DFT results

step in which adsorbed CH2C and adsorbed O react to give adsorbed CHC and adsorbed OH on Mo(110) by RPBE//rev-vdW-DF2 (remark: not checked against measurements) => ΔE of reaction with adsorbates at infinite separation 0.23 eV
pristine Ru(0001), reaction Et2S2 → C2H5S* + C2H5S* (Et2S2 = diethyl disulfide), 1.01 nm² cell by r²SCAN+rVV10 (remark: not checked against measurements) => reaction energy to the adsorbed products relative to the separated reactants (annealed surface) -5.25 eV
methylated amorphous SiO2 with 2.8 Si-CH3/nm² and 1.4 OH/nm² (model of SiOCH), reaction Ru(PhEt)(Et-chd) → Ru(PhEt)* + Et-chd (Ru(PhEt)(Et-chd) = (1-ethyl-1,4-cyclohexadiene)(ethylbenzene)ruthenium) at a full inhibitor layer of bis(dimethylamino)dimethylsilane (bound by SiMe2(NMe2)2 + H* → SiC4H12N* + C2H7N; 0.7 per nm²), 1.45 nm² cell by ωB97M-V//r²SCAN+rVV10 (remark: not checked against measurements; a spectator ligand has slipped on or left its metal; one patch of a glass that a learned potential made; the slab may have a lower form) => overall reaction energy, separated reactants to separated products 3.05 eV